First-principles data

formula; symmetry; functional; mean distance between the erbium site and the 6 closest atoms [Å]
Ba2Er2O5; C2/m; DFT-PBEsol; 2.293